First-principles data

With r2SCAN+U, we obtain for PaNiZn₂O₆ (C2/c, No. 15) a heat of formation of -2.2 eV per atom.
With r²SCAN, we obtain for RhMg₂LaBa (P4/mmm, No. 123) a heat of formation of -0.4 eV per atom.
With r²SCAN, we obtain for PtPd₄Ba (Cmmm, No. 65) a heat of formation of -0.4 eV per atom.
With r²SCAN, we obtain for Ga₃Co₄Mg (R-3m, No. 166) a heat of formation of -0.1 eV per atom.
With r2SCAN+U, we obtain for CuLiNaF₄ (Imma, No. 74) a heat of formation of -2.5 eV per atom.
Calculations on PbI₂O₆ (P2₁/c, No. 14) with r²SCAN yield a heat of formation of -0.6 eV per atom. Experimentally, PbI2O6 (phase not stated) has a formation enthalpy of -118.4 kcal/mol (298 K).
With r²SCAN, we obtain for TiNi14Sn (P4/mmm) a heat of formation of -0.1 eV per atom.
With r²SCAN, we obtain for AlAgNa₂P₂ (Ibam, No. 72) a heat of formation of -0.5 eV per atom.
With r²SCAN, we obtain for PuPtBaO₆ (P-31c, No. 163) a heat of formation of -2.1 eV per atom.
Calculations on ScLa₃Rb₄Se₈ (R-3m, No. 166) with r2SCAN+rVV10 yield a heat of formation of -2.0 eV per atom.
With r2SCAN+rVV10, we obtain for C₂H₈Br₃CdN (P2₁/c, No. 14) a heat of formation of -0.5 eV per atom.
With r²SCAN, we obtain for Sn₃GaAu₄Sr₂ (P-4m2, No. 115) a heat of formation of -0.6 eV per atom.
Calculations on C₁₇H₁₉NO₂ (P2₁, No. 4) with r2SCAN+rVV10 yield a heat of formation of -0.2 eV per atom.
Calculations on CuTa₄Si (I422, No. 97) with r²SCAN yield a heat of formation of -0.4 eV per atom.
With r²SCAN, we obtain for Ca2SnBiN (P4/mmm) a heat of formation of -0.7 eV per atom.
With r²SCAN, we obtain for Y3Cu2Ag3 (P-62m) a heat of formation of -0.3 eV per atom.
With r2SCAN+rVV10, we obtain for Bi₃Ca₅H (P6₃/mcm, No. 193) a heat of formation of -1.0 eV per atom.
Calculations on SnFe₃Ge₂ (P6/mmm, No. 191) with r²SCAN yield a heat of formation of 0.0 eV per atom.
With r²SCAN, we obtain for Sn₃Ti₅Se (P6₃/mcm, No. 193) a heat of formation of -0.6 eV per atom.
With r²SCAN, we obtain for AgNa₂RbF₈ (P-1, No. 2) a heat of formation of -1.9 eV per atom.
Calculations on PdCu₂Rb₃F₉ (C2, No. 5) with r2SCAN+U yield a heat of formation of -2.3 eV per atom.
With r²SCAN, we obtain for Mg8RhCu2 (C2/m) a heat of formation of -0.1 eV per atom.
Calculations on CdSr₃F₈ (I4/mmm, No. 139) with r²SCAN yield a heat of formation of -3.8 eV per atom.
With r2SCAN+rVV10, we obtain for CaInBi4 (Cmcm) a heat of formation of -0.2 eV per atom.